compound	symmetry	method	result
Cu2Zn	I41/amd	r2SCAN meta-GGA	ε″ (interband, 3 eV) 10; ε″ (interband, 5 eV) 5.6
Sc5Ti	Cmmm	r2SCAN meta-GGA	ε″ (interband, 0.5 eV) 43; ε″ (interband, 0.75 eV) 43; ε″ (interband, 1 eV) 31; ε″ (interband, 1.25 eV) 24; ε″ (interband, 1.5 eV) 20; ε″ (interband, 2 eV) 13